Crystal, Space group, Functional, Result
C10H8Cl2N2S2Si, #2, r2SCAN+rVV10, electron effective mass at 13° from the normal to the ab plane 1.9 m_0; m_e* at 11° from b 8.0 m_0; electron eff. mass (17° off the (100) normal) 12 m_0
BaSrF4, #166, r2SCAN meta-GGA, convex hull distance ΔE_hull 17 meV atom⁻¹; crystal binding energy relative to isolated atoms 5.42 eV per atom; crystal density 4.63 g/cm^3
Zr2TiNi3PdAs4, #6, r2SCAN meta-GGA, cell volume per atom 16.3 Å³/atom
Rh2ZnB, #160, r2SCAN meta-GGA, B quadrupolar coupling magnitude 0.164 MHz; maximum boron nuclear quadrupole resonance (NQR) frequency 0.082 MHz